r2SCAN+U predicts that Nb$_{2}$O$_{4}$Ti (space group #6) (remark: the magnetic order is undecided) has a magnetization M of 0.10 μ_B/atom.
r²SCAN gives CdMn3S4 (space group P-43m) a magnetization M of 0.00 μ_B/atom.
r²SCAN predicts that AlNbZr (space group #109) has a magnetization M of 0.00 μ_B/atom.
r2SCAN+rVV10 gives Sc2Si2N4Se (space group P-3) a magnetization M of 0.00 μ_B/atom.
r2SCAN+U predicts that AlF$_{7}$Mn (space group #14) (remark: the magnetic order is undecided) has a magnetization M of 0.33 μ_B/atom.
r²SCAN predicts that MgOTa (space group #166) has a magnetization M of 0.00 μ_B/atom.
r2SCAN+rVV10 predicts that Ca$_{3}$GeN$_{2}$Pm$_{3}$Tl (space group #166) (remark: 4f moments left out) has a magnetization M of 0.00 μ_B/atom.
r2SCAN+U predicts that Ca3Ti2O6 (space group C2/m) has a magnetization M of 0.00 μ_B/atom.
r²SCAN gives Mn$_{2}$N$_{2}$Ra (space group #87) a magnetization M of 0.00 μ_B/atom.
r2SCAN+U predicts that AlV2F9 (space group P-3m1) (remark: the magnetic order is undecided) has a magnetization M of 0.00 μ_B/atom.
r2SCAN+rVV10 predicts that ScCoNi3As4 (space group Pm) (remark: the magnetic order is undecided) has a magnetization M of 0.20 μ_B/atom.
r²SCAN predicts that YWN3 (space group Cc) has a magnetization M of 0.00 μ_B/atom.
r²SCAN predicts that Sr(OH)2 (space group Aea2) has a magnetization M of 0.00 μ_B/atom.
HSEsol predicts that Ag$_{2}$AuBi$_{2}$Cs$_{3}$ (space group #12) has a magnetization M of 0.00 μ_B/atom.
r²SCAN gives CoMo$_{2}$Ni$_{3}$Si$_{3}$ (space group #62) (remark: the magnetic order is undecided) a magnetization M of 0.20 μ_B/atom.
r²SCAN gives Si$_{3}$Ti$_{2}$Y$_{2}$ (space group #15) a magnetization M of 0.22 μ_B/atom.